Simulation summary

trigonal Ni2Ga3 [P-3m1] by r2SCAN => E_f -0.43 eV/atom
GdMnAu2 [Fm-3m] by r2SCAN => site magnetic moment (max.) 7.09 Bohr magnetons, magnetic polarization J 0.39 T, absolute value of the spin polarization at EF 5 %, ferromagnetic stabilization energy relative to the lowest competing magnetic order -23 meV per magnetic atom
RbPdCrF6 [P42/mmc] by r2SCAN+U => E_f -2.51 eV/atom
tetragonal EuNi2Si2 [I4/mmm] by r2SCAN => ρ 6.95 g/cm³, atomisation energy per atom 4.85 eV/atom, N(EF) 0.87 per eV per atom
tetragonal PrScSi [I4/mmm], nonmagnetic calculation by PBE => V/N 24.8 Å^3/atom
ScMn3FeIr5 [I41md] by r2SCAN => magnetization M 0.00 μ_B/atom
monoclinic CuPS4 [C2/c] by r2SCAN+rVV10 => magnetization M 0.00 μ_B/atom
Ti2VAu [Fm-3m] by r2SCAN => V/N 16.2 Å^3/atom
monoclinic NaScTi2O6 [P21/m] by r2SCAN => magnetization M 0.00 μ_B/atom
rhombohedral Li3EuBe2Ge2 [R-3m] by r2SCAN+rVV10 => V/N 16.3 Å^3/atom
rhombohedral manganese sesquioxide [R-3], transition: Néel by PBE force theorem => paramagnetic Curie temperature θp (force theorem) -811 K [measured: Mn2O3 (phase not stated): Curie-Weiss temperature = -176 K]
tetragonal NaLiO [P4/nmm] by HSE06 => calculated Eg^dir 5.10 eV
rhombohedral lutetium(III) telluride [R-3m] by HSE06+D3 => E_f -1.48 eV/atom
cubic Lu2MnO4 [Fd-3m] by r2SCAN => V/N 13.8 Å^3/atom
cubic ScAgSn [F-43m], nonmagnetic calculation by r2SCAN => bulk modulus B0 85 GPa
tetragonal Ag4MoO5 [I-4] by r2SCAN => E_f -0.93 eV/atom
Cs3Ni2O5 [Cmmm] by r2SCAN => V/N 25.0 Å^3/atom
BaIr2As2 [P3221] by r2SCAN+rVV10 => E_f -0.71 eV/atom
La8Ru3I4 [R-3m] by PBEsol => ρ 6.69 g/cm³, N(EF) 0.55 per eV per atom
orthorhombic europium orthosilicate [C2221] by r2SCAN+rVV10 => magnetization M 2.00 μ_B/atom [measured: Eu2SiO4 (orthorhombic, Pnma): saturation moment per atom = 1.71 μB (powder, 0 K)]
tetragonal iron aluminate [I41/amd] by r2SCAN+U => transport spin polarization for the optimal current direction 0.0 %, max. AM spin splitting 0.00 eV, mean altermagnetic spin-splitting energy ⟨ΔE⟩ 0.000 eV
tetragonal RbPb2Br5 [I4/mcm] by r2SCAN+rVV10 => E_f -1.32 eV/atom
rhombohedral RbLuS2 [R-3m] by PBE => ρ 5.07 g/cm³, decomposition energy ΔEd (compound minus competing phases) -171 meV per atom, atomisation energy per atom 4.59 eV/atom
monoclinic Tl2Hg3S4 [C2/c] by r2SCAN+rVV10 => G-modulus 14 GPa, Young modulus 36 GPa
orthorhombic Li3Ag2F10 [Cmm2] by r2SCAN => ρ 3.58 g/cm³, decomposition energy ΔEd (compound minus competing phases) 73 meV per atom, atomisation energy per atom 3.15 eV/atom
orthorhombic Lu3S4 [Cmmm] by r2SCAN => V/N 22.1 Å^3/atom
Ru2FeAl [Fm-3m] by r2SCAN+rVV10 => V/N 13.0 Å^3/atom
rhombohedral TmHfPd4Sn2 [R-3m] by PBE => G-modulus 20.6 GPa, Young modulus 58 GPa
tetragonal NbV2B2 [P4/mbm] by r2SCAN => E_f -0.76 eV/atom
gamma-FeO(OH) [Cmc21] by r2SCAN+U => magnetization M 0.00 μ_B/atom
monoclinic NaTiVO4 [P21/m] by r2SCAN => site magnetic moment (max.) 1.43 Bohr magnetons, magnetic polarization J 0.00 T, ferromagnetic stabilization energy relative to the lowest competing magnetic order -6 meV per magnetic atom
LaPaO4 [I41/amd] by r2SCAN+rVV10 => ρ 8.63 g/cm³, decomposition energy ΔEd (compound minus competing phases) 35 meV per atom, atomisation energy per atom 7.75 eV/atom